DFT results

ordered Sn0.75Ge0.25 (P-4m2, #115) / Meep, on r²SCAN / wire-grid polarizer extinction ratio at 193 nm 7.3 dB / 193 nm transmittance as a wire-grid polarizer 27 %